HLE17 gives a nanosheet of Sr₂SeBr₂ [R-3m] (number of layers: 1) an E_vac − E_VBM of 8.14 eV.
WC gives the (100) surface of CsAgCl2 [P4/nmm] (7.4 Å film) an E_vac − E_VBM of 5.28 eV.